r2SCAN+rVV10 gives the neutral zinc vacancy (VZn) in hexagonal zinc telluride [P6<sub>3</sub>mc, No. 186] (Zn-rich) an E<sub>form</sub> of 2.41 eV.